Simulation summary

| Compound | Space group | System | Theory | Remark | Result |
|---|---|---|---|---|---|
| monoclinic Mo$_2$Cr$_3$C$_2$ | C2/m | - | PBEsol | - | atomic volume 10.3 Å3/atom |
| Sr2Ca2Bi2S | I4/mmm | (100) surface, 7.8 Å film | HSE12 | doubtful | WF 3.23 eV |